Computed values

Compound & Space group & Case & Method & Remark & Result \\
\hline
Zr3TaSi2 & Fmm2 & (110) surface, 9.0 Å film & GGA-PBEsol & - & surface energy 2.40 J/m² \\
Pb$_6$S$_4$SeTe & Cm & neutral Pb vacancy (V$_{\mathrm{Pb}}$) (next to 3 S and 2 Te), 36-atom cell, from the pure elements & r²SCAN+rVV10 & - & defect formation energy 2.32 eV \\
Li$_4$Hf$_3$TiRh$_4$Pb$_4$ & P$\bar{4}$3m & - & EV93 & doubtful & hole mass (harmonic mean over directions) 0.656 m_e \\
GaNbO$_4$ (gallium niobate) & P2/c & - & EV93 & doubtful & hole mass (harmonic mean over directions) 2.321 m_e \\